Calculated properties

- wurtzite cadmium(II) sulfide, temperature: 600, bands: hse06, carriers: electrons, doping: 19: strained cells' levels (r2SCAN, without spin-orbit coupling) conduction-band deformation potential 4.2 eV
- Zr3ZnN (130) in No. 63: r2SCAN+rVV10 surface energy 2.03 J/m2
- Sc2TeS2 in No. 71, temperature: 300: PBEsol largest eigenvalue of the κl tensor at 300 K (Peierls–Boltzmann equation, DFT-PBEsol) 5.93 W/(m·K), average κL at 300 K without isotope scattering (PBEsol, phonon BTE) 4.74 W/(m·K), relative contribution of four-phonon processes to the scattering of heat-carrying modes at 300 K, from the Boltzmann transport equation with the PBEsol functional 24.6 %, thermal-conductivity-weighted median phonon mean free path Λ50 at 300 K (Boltzmann transport, PBEsol) 17.4 nm, phonon thermal conductivity in the a direction at 300 K from the BTE with PBEsol force constants 5.08 W/(m·K), lattice thermal conductivity along the b axis at 300 K from the Boltzmann transport equation with PBEsol 5.93 W/(m·K)
- Sc2HfSe4 in No. 65: r2SCAN ratio of the second-largest to the largest principal plasma energy 0.82, integrated solar absorptance A_sol of an optically flat surface 61 %, visible light transmittance of a film 200 nm thick 10 %, Q_LSP (−ε′/ε″) at 555 nm 0.00, reflectivity R(λ = 555 nm) 18 %, polarization-dependent reflectance difference (555 nm) 4 points
- TaNiB in No. 63: r2SCAN, for the best-conducting or the mean polarisation (remark: above a zero of ε1 at 1.01 eV that is too damped to count) first plasmon energy Ep (best-conducting or mean polarisation) 21.32 eV
- Mn6Fe7 in R-3m, wavelength: 633, thickness: 10: r2SCAN minimum plasma energy over polarizations 0.86 eV, ratio of the second-largest to the largest principal plasma energy 1, reflectivity R(λ = 633 nm) 61 %, Q_LSP (−ε′/ε″) at 633 nm 0.13, perceptual lightness L* 81, a* (redness/greenness) 1
- face-centered cubic zinc metal (110): r2SCAN E_vac − EF 4.28 eV [experiment: Zn (P63/mmc): work function 4.307 eV (photoelectric)]
- Zn2Zr3O8 in No. 186: r2SCANh (remark: without LO-TO splitting) highest-frequency Γ mode without LO–TO splitting 682 cm-1
- La2CuSb4 in No. 115: r2SCAN+rVV10, from the optical spectrum plasma frequency of the conduction electrons 4.45 eV
- double perovskite La2MgSnO6: AMSET (on r2SCAN's bands) electron mobility (μe) in the PD 32.4 cm²/(V s), mobility μp of holes in the photodiode material 7.6 cm²/(V s)
- germanium(IV) selenide (GeSe2) in No. 164: optB86b-vdW magnetization M 0.00 Bohr magnetons per atom
- RbF·H2O in No. 62: HSE06 calculated lowest direct bandgap 7.60 eV
- SrCo2Ga3 (100) in No. 63: r2SCAN E_vac − EF 2.77 eV
- sulvanite-type copper vanadium telluride in No. 215: r2SCAN+rVV10 cell volume per atom 25.1 Å³ per atom
- ScTi2Ga4 in No. 139: r2SCAN maximum magnetic moment on an individual atom 0.66 μB, magnetization 0.00 T, magnitude of the spin polarization at the Fermi level 0.00 %, E(lowest non-FM order) − E(FM) -11 meV per magnetic atom
- palladium triphosphide (PdP3) in No. 204: r2SCAN r2SCAN Fermi-surface spread of the superconducting gap Δk, including any spin-orbit correction 42 %, clean-limit London penetration depth 100 nm, clean-limit coherence length (r2SCAN, with any SOC correction) 36 nm, λep⟨(ħω)²⟩ in r²SCAN, including any correction for spin–orbit coupling 847 meV², r2SCAN logarithmically averaged phonon energy ħω_log, with the spin-orbit coupling correction if any 29.4 meV